Computed values

Compound	Space group	Functional	Remark	Formation energy [eV per atom]
tetragonal CaNiO2	P4/mmm, no. 123	PBEsol	-	-1.69
orthorhombic NiPtGe4	P2_12_12, no. 18	MACE-MPA-0 (machine-learned potential)	-	-0.25
Y2Au5P2	P4/mmm	HSE06	-	-0.52
cubic Sc3BiO	Pm-3m, no. 221	LAK	-	-1.27
tetragonal Ni2TlSe2	I4/mmm, no. 139	PET-OMat-S (machine-learned potential)	doubtful: it relaxed to a cell whose proportions differ from the given one's by over 8%	-0.26
tetragonal Co3InSn2	P4mm, no. 99	r2SCAN+rVV10	-	0.18
BaIrGeO6	P312	r2SCAN	-	-1.72
orthorhombic Pd2Fe3Co2	Imm2, no. 44	MACE-MPA-0 (machine-learned potential)	-	0.04
tetragonal Ta2FeSi2	P4/mbm, no. 127	HSE06	doubtful: it includes the strain energy of another functional's geometry	-0.27
hexagonal FeCoPt	P6_3/mmc, no. 194	mBEEF	doubtful: it includes the strain energy of another functional's geometry	-0.26
monoclinic Cd4Pd6SnPb	C2/m, no. 12	PET-OMat-S (machine-learned potential)	-	-0.38
cubic Nb4Mn4Ni4Tl3Ga	P-43m, no. 215	WC	not the ground state; doubtful: it includes the strain energy of another functional's geometry	0.19